First-principles data

Within HSE06, monoclinic CrS is found to have a theoretical band gap of 1.99 eV.
Within PBE, Lu4Ta2O11 (C2) is found to have a net moment of 0.00 μB per atom.